## AlN, S-S pair (S_N–S_N), charge -1, spin 1/2, about Cs symmetry, nucleus: Al with 4 N at 1.88 to 1.91 Å, 3.27 Å from the atom with the most spin
r²SCAN on HSE06 geometries results
quadrupole coupling eQVzz/h of ²⁷Al: -2.67 MHz
net spin on the atom (in its Voronoi cell): 0.010 electrons